Calculated properties

r2SCAN+rVV10 run on Ca4 N1 O4 Y1 (#139) finished: calculated Kane energy at the minimum direct band gap = 2.49 eV
DFT (r2SCAN) run on As2 Lu1 P3 (#11), gap: G0W0, wavelength: 1064, thickness: 500 finished: calculated Kane energy at the minimum direct band gap = 0.37 eV
r2SCAN+D3 run on KLi2NbS4 (I-42m) finished: calculated Kane energy at the minimum direct band gap = 1.08 eV
r2SCAN+rVV10 run on Cd1 Li4 P2 (#160) finished: calculated Kane energy at the minimum direct band gap = 4.73 eV, calculated absorption onset relative to the band gap = 0.08 eV
r2SCAN+rVV10 run on Ba3 Ga2 Se6 (#15) finished: calculated Kane energy at the minimum direct band gap = 0.00 eV
DFT (r2SCAN) run on As4 Cd3 Li2 Si1 (#111) finished: calculated Kane energy at the minimum direct band gap = 3.34 eV, calculated absorption onset relative to the band gap = 0.14 eV
r2SCAN+rVV10 run on As3 Ba3 Nb1 Se1 (#62) finished: calculated Kane energy at the minimum direct band gap = 0.00 eV
r2SCAN+D4 run on tungsten disulfide (#166), gap: HSE06, wavelength: 589, thickness: 500 finished: calculated Kane energy at the minimum direct band gap = 4.03 eV
r2SCAN+rVV10 run on Au1 H2 Hg2 K1 (#71) finished: calculated Kane energy at the minimum direct band gap = 3.08 eV, calculated absorption onset relative to the band gap = 0.62 eV
r2SCAN+rVV10 run on HgInGaSe2 (P3m1) finished: calculated Kane energy at the minimum direct band gap = 3.21 eV
DFT (r2SCAN) run on GaNbO4 (C2/m) finished: calculated Kane energy at the minimum direct band gap = 0.00 eV
DFT (r2SCAN) run on Ca3 N1 Sb1 (#221) finished: calculated Kane energy at the minimum direct band gap = 1.69 eV
DFT (r2SCAN) run on NaHS (R3m) finished: calculated Kane energy at the minimum direct band gap = 5.92 eV, calculated absorption onset relative to the band gap = 0.03 eV
DFT (r2SCAN) run on α-GeSe (Pnma) finished: calculated Kane energy at the minimum direct band gap = 0.02 eV
DFT (r2SCAN) run on Cd2 F2 O2 (#14) finished: calculated Kane energy at the minimum direct band gap = 0.00 eV
r2SCAN+rVV10 run on Br3 Lu1 Se2 W1 (#147) finished: calculated Kane energy at the minimum direct band gap = 2.98 eV